zincblende gallium(III) antimonide, Ge-for-Sb substitution, charge -1 by PBEsol (remark: the host's gap nearly or wholly closes in this functional) -> longitudinal force constant Φ_L(Ge–Ga) for the 4 Ga atoms nearest to Ge 6.0 eV/Å²